Formula & Space group & System & Method & Remark & Result \\
\hline
clean Mo(110) & - & band of the symmetric Mo-F stretch of F bonded to three Mo (one mode per cell) at the reacting site before the step WF5* → WF4* + F* (earlier: WF6 dissociates at its bond to F), supercell cross-section 1.1 nm² & PBEsol & not checked against measurements & integrated IR absorption intensity per cell, polarised along the surface normal 1.8 km/mol \\
amorphous Ga-Zn oxide (Ga:Zn = 5:1) & - & O atom (bonded to 2 Ga and 1 Zn; 3.04 Å from the defect) at interstitial H (charge -1; as a hydroxyl; nearest metals Ga at 2.4 Å, Zn at 2.5 Å, Zn at 2.5 Å, Ga at 2.6 Å and Ga at 2.7 Å) & r2SCAN & not checked against measurements; a learned potential made the glass; metals trap two of the electrons; includes a lasting rearrangement of the glass; without the cell's charged background, about 0.2 eV higher per unit of positive charge; with the core hole its sign may differ & O 1s XPS binding energy shift (initial-state approximation) referenced to the mean of all O sites in the defect-free film -0.36 eV; initial-state O 1s core-level shift (CLS) from the same atom's binding energy in the pristine structure -0.55 eV \\
Ni(acac)2 adsorbed on Ni/Si-terminated NiSi(111) precovered with 3.9 I per nm² & - & 1.54 nm² cell, acac: acetylacetonate & optB88-vdW//rev-vdW-DF2 & the same calculation in rev-vdW-DF2 missed its lab check on clean surfaces & adsorption energy, with more negative values meaning stronger binding -2.22 eV \\
α-Al2O3 & R-3c & Mg on Al's site next to Zr on Al's site, charge +1, spin 1/2, about C1 symmetry, nucleus: O with 3 Al at 1.84 to 2.02 Å and 1 Mg at 2.37 Å, with the most spin & HSE06 & - & p-orbital spin population in the atom's PAW sphere 0.508 electrons \\
reaction Rh(acac)(cod)* → Rh(acac)* + cod* on Rh(111) precovered with 23.5 B per nm² & - & 1.57 nm² cell, acac: acetylacetonate, cod: 1,5-cyclooctadiene & rev-vdW-DF2 & this method missed its lab check on clean surfaces' barriers; the surface itself rearranges; an adsorbed state may be short-lived; the layer has a lower arrangement that the search missed; the barrier may be far too high, as the path may not begin at the reactant's lowest pose; the layer rearranges into a higher form than its reference, and a lower one may exist; the search may have missed a lower arrangement of the layer; the path may rise further; only an estimate, as no saddle converged & E$_{TS}$ − E$_{IS}$, with the adsorbed reactant as initial state 0.67 eV \\
Si0.5Ge0.5(100)-(2×1), with one Cl on each dimer atom & - & Ga atom (in C4H10Ga; bonded to 2 C, and to 2 Cl of the surface) of reacted GaEt3 (split into C4H10ClGa (with Cl from the slab, on Cl) and C2H5 (on Ge)), coverage 0.82 per nm² & HSE06 ΔSCF on r²SCAN+rVV10 geometries & not checked against measurements; one random arrangement of the alloy; other products may be lower & shift in Ga 2p3/2 binding energy from Ga bonded to 3 C in gas-phase GaEt3 0.10 eV \\
diamond cubic silicon & Fd-3m, no. 227 & ($\mathrm{Ge_{Si}}$–$\mathrm{Se_{Si}}$) defect complex, total magnetic moment 0 μB for q = +2 and 1 μB for q = +1 & r2SCAN & such energies were too low in their lab check & classical (Franck-Condon) emission energy for radiative electron capture at charge +2 0.51 eV; E$_{opt}$ (vertical), electron photoionization to the conduction band from charge +1 0.56 eV; E$_{em}$ for hole capture at q = +1 (vertical, if radiative) 0.21 eV; optical ionization energy (vertical) for hole detrapping from charge +2 0.26 eV \\
amorphous ternary oxide containing gallium and zinc in a mole ratio of 1 to 1 & - & O atom (neighbours Ga at 1.85 Å (which has 4 O), Ga at 1.85 Å (4 O), Zn at 2.21 Å (4 O), Zn at 2.36 Å (5 O)), quenched, defect-free, sample ID 4, 1 eV broadening applied, energy calibrant: measured ZnO peak & r²SCAN with a full core hole & such values missed their lab check; a learned potential made the glass & E$_{peak}$ (O K-edge XAS, peak 5 of 6) 540.9 eV; E$_{peak}$ (O K-edge XAS, peak 6 of 6) 544.8 eV \\
pseudomorphic Si0.5Ge0.5 on Si(001) & - & Ge atom (bonded to 2 Si at 2.40 Å and 1 Ge at 2.58 Å; 2.1 Å from the defect's centre; 2.1 Å into the Si0.5Ge0.5 from the interface) at a Ge vacancy (charge 0; 0.7 Å into the Si0.5Ge0.5 from the interface) in a stack & PBEsol ΔSCF on HSE06 geometries & atoms' shifts narrowly missed their lab check; one small model of the interface; includes a wider rearrangement of the stack; atoms move off their sites & defect-induced shift in the Ge 2p binding energy of the same atom -0.19 eV; initial-state part of the defect-induced Ge 2p BE shift (same atom, with vs. without the defect) 0.08 eV; final-state (screening) contribution to the Ge 2p binding energy shift relative to the same atom in the defect-free structure -0.27 eV \\
a-SiO$_{2}$ with 4.1 OH/nm² & - & reaction O-H* + O-NbCl4* → (O)2NbCl3* + HCl (later ligand exchange; following O-H* + NbCl5 → O-NbCl4* + HCl; the grafted Nb is bonded to one O and one OH of the surface), periodic surface cell, 1.45 nm² & transition-state theory on HSE06-D3(BJ)//r²SCAN+rVV10 & r2SCAN+rVV10 missed its lab check on barriers; a higher saddle may lie on the way; one patch of a glass that a learned potential made; the products lie above the transition state & log10(k/s⁻¹) at 100 °C 5.9; log10(k/s⁻¹) at 200 °C 7.3; log10(k/s⁻¹) at 300 °C 8.1; log10(k/s⁻¹) at 400 °C 8.8 \\
H_W defect 5.1 Å beneath the Si-terminated surface of tetragonal WSi$_{2}$(112) & - & H at the vacancy edge, cost of creating the vacancy included & rev-vdW-DF2 & - & vertical position of H above the clean surface's outermost atoms -5.75 Å; displacement Δr of H from its nominal lattice site 1.22 Å; shortest H–Si distance 1.55 Å; net charge on hydrogen (Bader partitioning) -0.60 e; largest shift in a host atom's position 0.22 Å \\
an O vacancy with added 2 F near the interface of SiO2 on Si0.5Ge0.5(001) strained to Si & - & 0.3 Å into the Si0.5Ge0.5 from interface 1 & HSE06 & one site in one model; not checked against measurements & passivation reaction energy relative to F$_{2}$ molecules, with the Fermi level at Si$_{0.5}$Ge$_{0.5}$ midgap (negative if exothermic) -7.98 eV; passivation reaction energy (negative if exothermic) from 2 HF, releasing H2 (Fermi level at mid-gap of Si0.5Ge0.5) -2.17 eV \\
periclase (magnesium oxide) & - & ($\mathrm{Ga_{Mg}}$–$\mathrm{V_{O}}$) defect complex, lowest-energy structure taken separately for each charge & DD-r²SCAN & not checked against measurements & lowest principal value of the defect elastic dipole, q = +1, Fermi energy at the valence-band maximum (expansion positive) -1.4 eV; intermediate principal component of the defect elastic dipole in charge state +1, Fermi energy at the valence-band maximum, positive for a defect that expands the host 2.1 eV; P$_{1}$ in the +1 charge state for E$_{F}$ = E$_{v}$ (elastic dipole principal values ordered P$_{1}$ ≥ P$_{2}$ ≥ P$_{3}$, positive for dilatation of the crystal) 2.1 eV \\
molybdenum monocarbide & P-6m2, no. 187 & silicon diffusion via vacancies, substitutional on the Mo site, paired with V_Mo & HSE06 on r²SCAN geometries & not checked against measurements; a hybrid on so coarse a k-mesh is unreliable in a metal; activation energies built on it missed their lab check & E$_{m}$ in the (001) plane 2.52 eV \\
reaction Ru(C6H6)* + O* → Ru(cyclo[CCHCHCHCHCH])* + OH* on Ru(10-15) & - & - & harmonic transition-state theory on r²SCAN+rVV10//rev-vdW-DF2 & the same calculation in rev-vdW-DF2 missed its lab check on barriers; an adsorbate's ring lies on the surface, and has nearly left its metal & common logarithm of the rate constant of the back reaction in s⁻¹ per site, at 300 °C and unit coverages 0.2 \\
PtI2 adsorbed on Pt(111) & - & - & RPBE//rev-vdW-DF2 & the same calculation in rev-vdW-DF2 missed its lab check on binding energies & ΔG of adsorption at 200 °C and a pressure of 10 Pa, harmonic adsorbate model -1.35 eV; ΔG of adsorption at 300 °C and a pressure of 10 Pa, harmonic adsorbate model -1.07 eV; ΔG of adsorption at 400 °C and a pressure of 10 Pa, harmonic adsorbate model -0.80 eV \\
solid C8H20Sb2 (SMILES C[CH2][Sb]([CH2]C)[Sb]([CH2]C)[CH2]C) & - & molecular crystal in the P21/c structure, primitive cell of 4 formula units & r²SCAN-D4//rev-vdW-DF2 & the same calculation in rev-vdW-DF2 missed its lab check on differences between like compounds; the crystal's bond lengths may be wrong, to judge by measurements; the crystal's structure is less sure, from a coarse mesh & magnitude of the static lattice energy (vibrations neglected) 101.3 kJ mol⁻¹; latent heat of sublimation at 298 K 99.1 kJ mol⁻¹; D4 vdW part of the vibrationless sublimation energy 57.8 kJ mol⁻¹ \\
transition state of the gas-phase ligand exchange Ti(N(CH3)2)4 + SiH2Cl2 → TiH(N(CH3)2)3 + SiHCl2N(CH3)2 & - & singlet channel, step 2 out of 2 & ωB97X-D3(BJ) & - & Ti–N distance (bond broken in the reaction) 2.60 Å; bond order (Mayer) of the Ti–N bond broken on going from reactants to products 0.15; Si–H distance (bond broken in the reaction) 3.14 Å; bond order (Mayer) of the Si–H bond broken on going from reactants to products 0.00; Ti-H internuclear distance for the bond formed in going from reactants to products 1.72 Å; MBO(Ti–H) for the bond formed during the reaction 0.96 \\
zinc blende gallium phosphide & F-43m, no. 216 & $\mathrm{Sn_{P}}$, lowest-energy structure taken separately for each charge & DD-r²SCAN & not checked against measurements & lowest eigenvalue of the elastic dipole tensor in charge state 0 (positive for lattice expansion) 4.6 eV; intermediate eigenvalue of the elastic dipole tensor in charge state 0 (positive for lattice expansion) 10.9 eV; elastic dipole tensor, max. principal value (q = 0, > 0 for expansion) 10.9 eV \\
cubic SrTiO$_{3}$ (Pm-3m) with Ta at 3.7% of the Ti positions and a dopant density of 6.2 × 10²⁰ /cm³ & - & periodic neutral impurities, r2SCAN lattice of the undoped host, spin-orbit coupling neglected & r2SCAN & not checked against measurements; forms that distort the whole host were lower & number of free electrons per dopant atom 1 \\
HZO & Pc, no. 7 & ($\mathrm{N_{O}}$–$\mathrm{Si_{Hf}}$) defect complex, polar orthorhombic phase, Hf and Zr in alternate (001) planes, charge -1, at a 4-fold site of O, C1 symmetry, local vibrational mode: the 3rd highest of 3 & r2SCAN & its lab check passed, but had no case like this & harmonic wavenumber ν̃ 855 cm-1; harmonic frequency with the defect's ²⁸Si replaced by ³⁰Si 853 cm-1; harmonic LVM frequency (defect nitrogen as ¹⁵N instead of ¹⁴N) 851 cm-1 \\
substitutional P on the Ni site in amorphous Ni$_{50}$Zr$_{50}$ & - & avg. over sites & r2SCAN & this method missed its lab check; a learned potential made the glass; only 2 sites gave a value; sites were chosen for an easy hop of the host's atom & vacancy-hop activation energy relative to Ni self-diffusion (migration barrier difference minus binding energy) 0.54 eV \\
zinc-blende InP & F-43m & Si on In's site next to a vacancy of In, in its lowest form at each charge & HSE06 & - & lowest principal value of the defect elastic dipole, q = -2, Fermi energy at the valence-band maximum (expansion positive) -17.2 eV; intermediate principal component of the defect elastic dipole in charge state -2, Fermi energy at the valence-band maximum, positive for a defect that expands the host -16.5 eV; P$_{1}$ in the -2 charge state for E$_{F}$ = E$_{v}$ (elastic dipole principal values ordered P$_{1}$ ≥ P$_{2}$ ≥ P$_{3}$, positive for dilatation of the crystal) -13.7 eV \\
monoclinic HfO2 & P21/c & W on Hf's site next to a vacancy of Hf, net spin 1 μB at charge -1 and 0 μB at charge -2 & r2SCAN & one charge is never the lowest (negative U); such values missed their lab check & accepting-mode phonon energy ħΩ for charge state -1, along the -1/-2 configuration coordinate 28 meV; reorganization energy in charge state -2, from the optimized geometry of charge state -1 1.42 eV; Huang–Rhys factor S for relaxation in charge state -2 from the geometry of charge state -1 38; accepting-mode phonon energy ħΩ for charge state -2, along the -1/-2 configuration coordinate 33 meV; 0 K emission peak width (FWHM) for capture of a CBM electron by the -1 charge state 0.56 eV \\